intermetallic Ta2MoOs in Fm-3m | r2SCAN | bulk modulus B: 280 GPa
ilmenite-type ZnSiO3 in R-3 | HSE06+D3 | calculated band gap: 6.22 eV
intermetallic La3Pd3Pb2 in P63/mcm, face: (0 0 1) | PBEsol, with faces that a learned potential relaxed and DFT didn't | energy of formation of a 5 nm nanocrystal based on surface slabs optimised with an ML potential instead of DFT: -0.426 eV/atom
Ta4NbRe2Se2 in I4/mmm | rev-vdW-DF2 | net spin moment: 0.00 μB/atom
In4GeTe4 in I-4 | HSE06 | calculated band gap: 1.30 eV
Li3LaGdNb19O32 in P1 | r2SCAN | bulk modulus B: 115 GPa
lanthanum aluminum titanium oxide La5Al3Ti3O18 in C2/m, ion: Cu, by: interstitial, directions: 1 | HSE06 (on a learned potential's structures, which DFT didn't relax again where its forces were small, with any size correction from that potential's own relaxations, and in HSE06's lattice) (remark: here with no correction for the supercell's size) | HSE06 migration barrier of interstitial Cu along the lowest-energy path: 5.45 eV
BaY2SiO3N2 in I4cm | DD-r2SCANH with spin-orbit coupling | E_g^dir − E_g (DD-r2SCANH): 0.15 eV
intermetallic WPd3 in I4/mmm | r2SCAN | bulk modulus B: 250 GPa
Ge3N4 in P-6 | r2SCAN | net spin moment: 0.00 μB/atom
Sc10C3O8 in P-1 | r2SCAN | flatness of the Wulff polyhedron: 1.06 | proportion of the equilibrium particle surface occupied by the dominant facet type: 30 % | average surface energy γ_avg of the Wulff particle: 1.25 J/m² | E_f of a 5 nm nanoparticle: -2.629 eV/atom | Wulff shape sphericity Ψ: 0.84
manganese scandium oxide MnSc2O4 in Fd-3m | r2SCAN+U+rVV10 | net spin moment: 0.00 μB/atom
Y2O2Te in Amm2 | r2SCAN | static relative permittivity ε_r screening a point charge: 15.1
potassium iridium oxide K3IrO5 in Immm | HSE06 | calculated smallest direct band-gap energy E_g,dir: 1.27 eV
intermetallic Lu2NiSn6 in Cmmm, H_{i} | r2SCAN (remark: in a cell of 18 atoms) | H binding energy (one added atom): -0.33 eV | ΔV_rel(H_i): 3.6 Å3
Ba5SrPb2Ti3SnO18 in P1 | G0W0@r2SCAN (with r2SCAN's spin-orbit coupling added) | smallest direct bandgap in single-shot GW (G₀W₀) with spin–orbit effects: 2.35 eV | smallest vertical gap minus band gap by single-shot GW including spin-orbit effects: 0.02 eV
tetragonal SiS2, P_{S} | r2SCAN, against HSE06's band edges | donor depth below E_c: 3.26 eV | energy of the defect's acceptor level (E_VBM = 0): 2.17 eV | depth ΔE of the deepest defect level from the closer of E_c and E_v: 2.04 eV | photon energy at the acceptor emission maximum: 1.76 eV | defect capture barrier E_b (classical): 1.95 eV
strontium phosphide SrP3 in C2/m | r2SCAN+rVV10 | bulk modulus B: 54 GPa
yttrium protactinium oxide YPaO4 in I41/amd, ion: O, by: vacancy, directions: 3 | r2SCAN (on a learned potential's structures, which DFT didn't relax again where its forces were small, with any size correction from that potential's own relaxations) (remark: here with no correction for the supercell's size) | 3D percolation barrier for vacancy-mediated O migration: 0.45 eV
Zr2CCl in R-3m | r2SCAN+rVV10 | crystal density: 5.83 g/cm^3 | decomposition energy (negative if stable): 169 meV/atom | cohesion energy: 6.48 eV/atom | D(E_F): 0.59 per eV per atom
lithium neodymium chloride LiNdCl4 in I41/a, (123)-oriented surface | r2SCAN+rVV10 | surface energy per unit area: 0.39 J/m²
HfTi2CN2 in P-3m1 | r2SCAN | crystal density: 8.27 g/cm^3 | decomposition energy (negative if stable): 47 meV/atom | cohesion energy: 7.13 eV/atom | D(E_F): 0.33 per eV per atom
magnesium vanadium oxide Mg2V2O7 in C2/m | r2SCAN+U | ΔE_f: -2.68 eV/atom; vs measured: Mg2V2O7 (triclinic, P-1): formation enthalpy = -2835.9 kJ/mol, or -2.672 eV/atom (298 K)
thallium barium tantalum oxide TlBa2TaO6 in R-3, (10-14)-oriented surface | r2SCAN | surface energy per unit area: 1.10 J/m²